compound  case  functional  remark  mean H-Ti ICOHP (added H bonded to 1 Si and 1 Ti) [eV]  mean H-Ti bond order ICOBI (added H bonded to 1 Si and 1 Ti)  mean H-Si ICOHP (added H bonded to 1 Si and 1 Ti) [eV]  mean H-Si bond order ICOBI (added H bonded to 1 Si and 1 Ti)
rearranged form of bare C54-TiSi2(001), after adsorbing 15.3 H per nm²  1.57 nm² cell  r2SCAN+rVV10  a rebuilt layer, which a real surface needn't reach; from a provisional projection  -1.35  0.22  -4.50  0.58